Simulation summary

Within MACE-MPA-0 (machine-learned potential), Co4V3TaGe4 in Cm, #8 is found to have a compression modulus of 197 GPa. ZrVMo2N4 in P-1 was studied in PBEsol, where its compression modulus equals 327 GPa. Within PBEsol, ordered Mg0.5Cd0.5Te in P-3m1, #164 is found to have a compression modulus of 52 GPa. Within PET-OMAD-S (machine-learned potential), CuHg2ScSe4 in Cm is found to have a compression modulus of 52 GPa. Cr2Zr2CN3 in Imm2, #44 was studied in SevenNet-l3i5 (machine-learned potential), where its compression modulus equals 207 GPa. Within r²SCAN, Ga2Al4IrCe in P4/mmm, #123 is found to have a compression modulus of 106 GPa. joséite-B (Bi4Te2S) (fixed Sb4Te2S cell) was studied in rVV10, where its compression modulus equals 53 GPa. PdCaPO6 in P312, #149 (fixed BaPdPO6 cell) was studied in SevenNet-0 (machine-learned potential), where its compression modulus equals 52 GPa. SnGa2Rh2 in P-3m1, #164 was studied in PBEsol, where its compression modulus equals 137 GPa. Sr2ZrHfO6 in C2/m was studied in PBEsol, where its compression modulus equals 162 GPa. Within N12, PbCaBa in P4/nmm, #129 is found to have a compression modulus of 23 GPa. ordered Zr0.25Ti0.75S2 in R-3m, #166 was studied in r2SCAN+D3(BJ), where its compression modulus equals 40 GPa. Within PET-OMat-S (machine-learned potential), CdCoRhTi in F-43m, #216 is found to have a compression modulus of 167 GPa. Within PET-OMAD-S (machine-learned potential), MoAl6O12 in R-3, #148 is found to have a compression modulus of 222 GPa. Ni3Pt2Ru3Mn2 in P4/mmm, #123 was studied in PET-OMat-S (machine-learned potential), where its compression modulus equals 215 GPa. Within PET-OMat-S (machine-learned potential), Mn5Fe2Co3 in P4/mmm is found to have a compression modulus of 176 GPa. Within PET-OMat-S (machine-learned potential), tetragonal RhTi is found to have a compression modulus of 184 GPa. Within PET-OMAD-S+D3(BJ) (machine-learned potential), Cd6S2SeTe3 in Cm, #8 is found to have a compression modulus of 52 GPa. Pd3W in Pm-3m, #221 was studied in PET-OMat-S (machine-learned potential), where its compression modulus equals 243 GPa. Within PBEsol, Ta4Hf5 in P-3m1 is found to have a compression modulus of 137 GPa. Within r²SCAN, Co4WTi5 in P4/mmm, #123 (at 4 GPa) is found to have a compression modulus of 208 GPa. copper was studied in PBEsol, where its compression modulus equals 166 GPa. Experiment gives Cu (Fm-3m) a bulk modulus of 140 GPa (fcc). Within r²SCAN, OsTa5 in P4/mmm, #123 is found to have a compression modulus of 234 GPa. Within PBEsol, Mn2PbS6 in P-31m, #162 (remark: not the ground state) is found to have a compression modulus of 60 GPa. Within rVV10, C4H3IN2 in Pnma, #62 is found to have a compression modulus of 15 GPa. Within PET-OMat-S (machine-learned potential), CaMoN2 in Pmmn is found to have a compression modulus of 151 GPa. CuRu8 in I4/mmm, #139 was studied in PET-OMat-S (machine-learned potential), where its compression modulus equals 264 GPa. AlCoIrMn in P4/nmm, #129 was studied in PBEsol, where its compression modulus equals 225 GPa. PbSi4C4Sn in Cm, #8 was studied in PET-MAD-S 1.6 (machine-learned potential), where its compression modulus equals 136 GPa. Se2S in C2, #5 was studied in HSE06+D3 (remark: doubtful: it relaxed to a cell whose proportions differ from the given one's by over 8%), where its compression modulus equals 11 GPa. Within MEAM (force field), Mn4Ni5 in I4/mmm (remark: not the ground state) is found to have a compression modulus of 163 GPa. Within PET-OMat-S (machine-learned potential), Hg2CrAl3O8 in R-3m is found to have a compression modulus of 156 GPa.